First-principles data

| Compound | Symmetry | Case | Method | Result |
|---|---|---|---|---|
| NaBrF2 | P63/mmc, No. 194 | - | rSCAN | calculated smallest valence-to-conduction band gap at the same k-point 1.879 eV |
| BaSbAsO6 | P312, No. 149 | - | OFR2 | calculated smallest valence-to-conduction band gap at the same k-point 3.358 eV |
| Nb2Pb3O8 | R-3m, No. 166 | cell parameters taken from Ba3Nb2O8 | HSE06 | calculated smallest valence-to-conduction band gap at the same k-point 4.413 eV |
| VRhBa2O6 | Fm-3m, No. 225 | - | TASK | calculated smallest valence-to-conduction band gap at the same k-point 0.418 eV |
| ScNaSeTe | I212121, No. 24 | - | HSE06 | calculated smallest valence-to-conduction band gap at the same k-point 3.047 eV |
| RbCsBr2F2 | I4mm, No. 107 | at 3 gigapascals | HSE06 | calculated smallest valence-to-conduction band gap at the same k-point 3.945 eV |
| ordered BeSe0.25Te0.75 | P-4m2, No. 115 | at 4 gigapascals | TASK | calculated smallest valence-to-conduction band gap at the same k-point 2.865 eV |
| HfSn2SiO8 | C2/m, No. 12 | - | LDA | calculated smallest valence-to-conduction band gap at the same k-point 2.626 eV |
| K2NiCl4 | P4/mmm | - | HSEsol | calculated smallest valence-to-conduction band gap at the same k-point 3.380 eV |
| GaSc3O6 | Cmc21, No. 36 | at 12 gigapascals | r2SCAN | calculated smallest valence-to-conduction band gap at the same k-point 4.683 eV |
| Al2InScN4 | P2/m, No. 10 | at 4 gigapascals | HSE06 | calculated smallest valence-to-conduction band gap at the same k-point 3.174 eV |
| Sn2ZrO6 | P-31m, No. 162 | - | HSE06 | calculated smallest valence-to-conduction band gap at the same k-point 5.113 eV; hole effective mass mh* harmonically averaged over directions 1.296 m_e; modulus of rigidity (Hill average) 104.1 GPa; Young's modulus (Voigt–Reuss–Hill average) 267.5 GPa; elastic tensor component C11 366.1 GPa; elastic tensor component C12 166.2 GPa |
| ordered CdSe0.5Te0.5 | Pmc21, No. 26 | - | LDA | calculated smallest valence-to-conduction band gap at the same k-point 0.342 eV |
| Cs2MgI2Cl2 | I4/mmm | -0.75% uniaxial strain along [100] | HISS | calculated smallest valence-to-conduction band gap at the same k-point 5.050 eV; elastic strain energy 0.128 meV per atom; uniaxial tensile stress (negative in compression) -0.148 GPa |
| Bi3InSe3Te3 | R3m | - | rVV10 | calculated smallest valence-to-conduction band gap at the same k-point 0.482 eV |
| IrCsSe2 | R3m, No. 160 | - | LAK | calculated smallest valence-to-conduction band gap at the same k-point 1.675 eV |